First-principles data

## Ra3Sr3S5O (Cm)
LDA results
remark: doubtful: it includes the strain energy of another functional's geometry
ΔH_mix relative to RaSrS2 (R-3m) and RaSrO2 (R-3m): 58.69 meV atom⁻¹